First-principles data

EV93 gives KTaO3 (Amm2) (remark: doubtful) a directionally averaged hole effective mass (harmonic mean) of 1.576 m₀.
r2SCAN+D3(BJ)-ATM predicts that a 2D sheet of PSYZn (R-3m) (1 ML) has a directionally averaged hole effective mass (harmonic mean) of 0.227 m₀.
r2SCAN gives BaSrZn2O4 (Amm2) (remark: doubtful) a directionally averaged hole effective mass (harmonic mean) of 1.351 m₀.
SOGGA predicts that ordered Sn<sub>0.5</sub>Si<sub>2.5</sub>N<sub>4</sub> (F-43m) has a directionally averaged hole effective mass (harmonic mean) of 0.861 m₀, an ω<sub>max</sub>(Γ) of the simulation cell of 1027 cm⁻¹ and a formation energy referenced to the Fd-3m phases of Si<sub>3</sub>N<sub>4</sub> and Sn<sub>3</sub>N<sub>4</sub> of 71.59 meV/atom.
r2SCAN+rVV10 gives Pb6Te3SeS2 (Pmmm) (remark: doubtful) a directionally averaged hole effective mass (harmonic mean) of 0.109 m₀.
r2SCAN+rVV10 gives ordered TiMnCoSn<sub>0.75</sub>Ge<sub>0.25</sub> (P-43m) (remark: doubtful: the gap is so narrow that the bands may be inverted) a directionally averaged hole effective mass (harmonic mean) of 0.412 m₀.
PBEsol+D3 predicts that Ga<sub>2</sub>GeS (I-42d) (remark: doubtful) has a directionally averaged hole effective mass (harmonic mean) of 0.184 m₀.
rSCAN gives Al<sub>3</sub>AsSb<sub>2</sub> (P6<sub>3</sub>mc) a directionally averaged hole effective mass (harmonic mean) of 0.254 m₀.
PBEsol predicts that Cd<sub>2</sub>K<sub>2</sub>O<sub>4</sub>Sr (C2/m) (remark: doubtful) has a directionally averaged hole effective mass (harmonic mean) of 1.548 m₀.
r2SCAN+rVV10 gives O<sub>8</sub>PbSr<sub>7</sub> (Fm-3m) a directionally averaged hole effective mass (harmonic mean) of 0.865 m₀.
r2SCAN gives a 2D sheet of Mn<sub>3</sub>PtS<sub>8</sub> (R-3m) (2-layer stack) a directionally averaged hole effective mass (harmonic mean) of 0.708 m₀ and a highest spin magnetic moment among all atomic sites of 3.129 μ_B.
HLE16 gives ordered Cd<sub>0.2</sub>Hg<sub>0.6</sub>Zn<sub>0.2</sub>Te (Imm2) a directionally averaged hole effective mass (harmonic mean) of 0.135 m₀.
r2SCAN predicts that F<sub>2</sub>H<sub>2</sub>OV<sub>2</sub> (C2/c) (remark: doubtful: two programs disagree under PBEsol) has a directionally averaged hole effective mass (harmonic mean) of 3.820 m₀.
r2SCAN+D4 predicts that a 2D sheet of In<sub>2</sub>Po<sub>5</sub> (C2/m) (1 ML) has a directionally averaged hole effective mass (harmonic mean) of 0.945 m₀.
mBEEF predicts that YGaF6 (Fm-3m) (remark: doubtful) has a directionally averaged hole effective mass (harmonic mean) of 4.042 m₀.
LDA predicts that I<sub>2</sub>Sr (R-3m) has a directionally averaged hole effective mass (harmonic mean) of 0.596 m₀.